When Br₃Cl₃PtRb₂ (R3m) is calculated with GGA-PBE, the ΔEf is -1.20 eV/atom. When a neutral vacant W site in Se₄TaW (P6̄m2) (periodic cell with 24 atoms) is calculated with r²SCAN, the density of states N(E) averaged over approximately EF ± 0.4 eV is 0.633 states/eV per atom. When thallium iodide (I4/mmm) (+1% biaxial strain in the (001) plane) is calculated with HSE, the calculated largest energy gap near the Fermi level is 2.939 eV and the calculated energy gap between occupied and unoccupied states is 2.939 eV. Experimentally, unstrained TlI (Cmcm) has a band gap of 2.8 eV. We ran r²SCAN on Ni3AgIn8 (P422) and found that its volume per atom is 19.4 Å^3/atom.